First-principles data

Task: estimate the r²SCAN result for FeCoB2 in Pmc21.
Answer: bulk resistivity times mean free path along the axis where the product is largest 80.8 ×10⁻¹⁶ Ω m²

Q: What does r²SCAN give for La8Si5As in No. 82?
A: The La 5d projected DOS at the Fermi level (states/eV per La atom) is 1.18, the La 4f projected DOS at the Fermi level (states/eV per La atom) is 0.083, the Si 3p projected DOS at the Fermi level (states/eV per Si atom) is 0.12, the As 4s projected DOS at the Fermi level (states/eV per As atom) is 0.010 and the As 4p projected DOS at the Fermi level (states/eV per As atom) is 0.071.